Within r2SCAN+rVV10, WNi3P5 (Pm) is found to have a decomposition energy ΔEd (compound minus competing phases) of 38 meV atom⁻¹ and a density of states at the Fermi level of 0.28 per eV per atom. Within Boltzmann equation in r2SCAN, Ni₂ScSi₂ (I4/mmm, No. 139) (temperature: 300) (remark: without scattering by electrons; metallic, and in good metals electrons carry most of the heat; the lattice part leaves out scattering by electrons, so may be too high) is found to have an average lattice thermal conductivity at 300 K from the Boltzmann transport equation with r2SCAN of 14.46 W/m·K, a smallest eigenvalue of the κL tensor at 300 K (r2SCAN-BTE) of 14.03 W/m·K and a ratio of maximum to minimum directional lattice thermal conductivity at 300 K from the Boltzmann transport equation with the r2SCAN functional of 1.09. Within DFT-r2SCAN, ScSe2 (C2/m) is found to have a volume of 24 Å^3/atom. Within DFT-r2SCAN, Bi₃Co₅Zr₅ (R3m, No. 160) is found to have a maximum local magnetic moment of 1.58 Bohr magnetons, a magnetization of 0.09 T, a magnitude of the spin polarization at the Fermi level of 86 % and a FM stabilisation energy against the most favourable competing order of 13 meV per magnetic atom. SiBAsO₆ (P1, No. 1) was studied in derived from diffusion Monte Carlo on cohesion (with LDA's fixed nodes) and from the RPA on formation and cohesion (on r2SCAN's orbitals), where its RPA underestimation of the cohesive energy equals 0.34 eV/atom. Within DFT-r2SCAN, RuCu₂O₄ (P-1, No. 2) is found to have a maximum local magnetic moment of 0.88 Bohr magnetons, a magnetization of 0.03 T and a magnitude of the spin polarization at the Fermi level of 10 %. Within DFT-r2SCAN, Mg2ZrAu (P4/mmm) (remark: the magnetic order is undecided) is found to have a magnetization M of 0.0 μB/atom. Mg3Co2Ru (P-3m1) was studied in DFT-PBEsol, where its volume equals 14 Å^3/atom.